Calculated properties

LaTeF (P63/mmc) was studied in r²SCAN+rVV10, where its ρ equals 6.59 g/cc and its cohesive energy of the solid equals 5.63 eV atom⁻¹.

monoclinic AgHg₂Te₂I (Cm, monoclinic) was studied in HSE06 with spin-orbit coupling, where its HSE06 band-gap energy (SOC included) equals 0.41 eV, its HSE06 valence-band split-off energy equals 0.767 eV, its VBM spin splitting (HSE06) equals 12 meV, its HSE06 valence-band-edge Rashba constant equals 0.90 eV Å, its HSE06 Rashba fraction of the VBM spin texture equals 57 % and its HSE06 share of the spin texture along one axis near the VBM equals 97 %.